Calculated properties

CuAl2AsSe2 (I-4m2)
functional: M06-2X
computed band-gap energy: 4.39 eV

InAl$_2$Ga$_2$Sb$_5$ (Cm), Imm2 order
functional: HSE06
cell volume per atom: 30.2 Å³ per atom